orthorhombic Ag5AuZn6 [Immm, #71] was studied in DFT (r2SCAN), where its Drude plasma energy ħΩ_p equals 8.18 eV, its RMS Fermi velocity equals 13.1 ×10⁵ m/s, its bulk resistivity × electron mean free path equals 9.96 ×10⁻¹⁶ Ω m², its smallest intraband plasma frequency equals 7.68 eV, its max. plasma freq. equals 8.47 eV and its product of resistivity and electron mean free path along the most favourable axis equals 9.49 ×10⁻¹⁶ Ω m².
orthorhombic CaVO3 [Pnma, #62] was studied in r²SCAN+U shifted to the HSE06 gap, where its long-wavelength index of refraction equals 2.51, its high-frequency dielectric constant equals 6.31, its n(589 nm) equals 2.94, its birefringence in the long-wavelength limit equals 0.270, its birefringence at 589 nm equals 0.689 and its photon energy hν at the 1 per micron onset of direct absorption equals 1.94 eV.
monoclinic C14H8N2O2 [P2_1/c, #14] was studied in hybrid DFT (HSE06), where its calculated band gap equals 3.3 eV.
Within DFT (r2SCAN), Ba2RhRuO6 [C2/m] is found to have an enthalpy of formation of -1.9 eV/atom.
Within hybrid DFT (HSE06), monoclinic Fe6O5F7 [C2, #5] is found to have a calculated smallest valence-to-conduction band separation at the same k-point of 1.66 eV.
SrAg5In [I-4m2] was studied in DFT (r2SCAN), where its enthalpy of formation equals -0.2 eV/atom.
Within DFT (r2SCAN), trigonal Y3Pt9GaB2 [P-3m1, #164] is found to have an enthalpy of formation of -0.9 eV/atom.
Within r²SCAN+rVV10 shifted to the HSE06 gap, Cs3NaU3Se8 [R-3m] is found to have a calculated excess of the optical onset over the energy gap of 0.09 eV, a photon energy hν at the 10 per micron onset of direct absorption of 2.39 eV, an absorption coefficient at 589 nm from direct transitions of 0.00 per μm and a η_max of an ideal 0.5 μm thick solar cell (direct transitions only) of 15.1 %.
triclinic AgCrOF4 [P-1, #2] was studied in r²SCAN+U, where its electron occupation of the 2p subshell per fluorine atom equals 5.6 and its occupied F 2p band center relative to the Fermi level equals -4.24 eV.
Within DFT (r2SCAN), orthorhombic Y2Co2Sn [Cmmm, #65] is found to have a logarithmic volume derivative of the magnetic moment of 0.88 and a bulk modulus (K) of 81.0 GPa.
monoclinic Yb2Co3O8 [C2, #5] was studied in r²SCAN+U, where its enthalpy of formation equals -2.0 eV/atom.
monoclinic SiTe [Cm, #8] was studied in DFT (r2SCAN), where its band gap E_g neglecting spin-orbit coupling (r2SCAN) equals 0.66 eV. In experiments on SiTe (amorphous), the optical gap is 1.24 eV (mobility edge to mobility edge transition, pump-probe reflectivity).
monoclinic Na2Mn2Se3 [C2/c, #15] was studied in DFT (r2SCAN), where its electron occupation of the 3d subshell per manganese atom equals 5.4, its occupied Mn 3d band center relative to the valence band maximum equals -2.48 eV, its electron occupation of the 4p subshell per selenium atom equals 5.1 and its occupied Se 4p band center relative to the valence band maximum equals -2.20 eV.
CrIrSbO6 [P42nm] was studied in r²SCAN+U, where its E_VBM − E_VBM(opposite spin) equals 0.30 eV and its E_CBM(opposite spin) − E_CBM equals 1.35 eV.
Within DFT (r2SCAN), tetragonal Zr2Be2Al [P4/mbm, #127] is found to have a ρλ figure of merit along the worst transport axis of 16.8 ×10⁻¹⁶ Ω m².
Within DFT (r2SCAN), orthorhombic In2Ga4Sn [Cmmm, #65] is found to have an absorption cross section per unit volume of a small sphere in water from 400 to 700 nm of 2.8 μm²/μm³ and an absorption cross section per unit volume of a small sphere in water from 700 to 1350 nm of 0.85 μm²/μm³.
Within DFT (r2SCAN), Y4Au3Al [Pmm2] is found to have a ρλ figure of merit along the worst transport axis of 54.6 ×10⁻¹⁶ Ω m².
rhombohedral Ca6Al7 [R-3m, #166] was studied in DFT (r2SCAN), where its reflectance at 450 nm equals 55 %, its reflectance at 550 nm equals 61 %, its reflectance at 633 nm equals 61 % and its reflectance at 650 nm equals 63 %.
Within r²SCAN shifted to the HSE06 gap, Na3O(OH) [Ima2] is found to have a long-wavelength index of refraction of 1.58, a high-frequency dielectric constant of 2.49, a n(589 nm) of 1.65, a birefringence in the long-wavelength limit of 0.036, a birefringence at 589 nm of 0.040 and an Abbe value of 7.9.
NdIrH6 [R-3m] was studied in DFT (r2SCAN), where its electron density-of-states effective mass equals 4.0 mₑ, its N_c at room temperature equals 2e+20 cm^-3, its spacing of the two lowest CBs equals 1.21 eV, its effective mass of holes equals 0.43 mₑ, its m*_DOS,h equals 0.81 mₑ and its effective density of states in the valence band at room temperature equals 1.8e+19 cm^-3.
Within r²SCAN + spin-orbit coupling, monoclinic BaAgI3 [C2/m, #12] is found to have a spin-splitting energy ΔE (VB) of 0.00 meV, a valence-band spin-splitting strength α_v of 0.00 eV Å, a CB spin splitting of 0.00 meV and a spin-splitting parameter α of the conduction band of 0.00 eV Å.
tetragonal FeNiRh6 [P4/mmm, #123] was studied in DFT (r2SCAN), where its main component V_zz of the EFG tensor at Fe equals -1.17 ×10²¹ V/m², its EFG asymmetry parameter η at the Fe site equals 0.00, its main component V_zz of the EFG tensor at Ni equals 0.36 ×10²¹ V/m², its EFG asymmetry parameter η at the Ni site equals 0.00, its magnitude of C_Q(Ni) equals 1.43 MHz and its highest nuclear quadrupole resonance frequency of nickel equals 0.713 MHz.
orthorhombic Ca3In2Sb4 [Pnnm, #58] was studied in r²SCAN+rVV10, where its average Ca Bader charge equals 1.42 e, its average In Bader charge equals 0.44 e and its average Sb Bader charge equals -1.28 e.
Within DFT (r2SCAN), Mn2Fe5Al [I4/mmm] is found to have a magnitude of C_Q(Al) of 1.25 MHz and a highest nuclear quadrupole resonance frequency of aluminum of 0.376 MHz.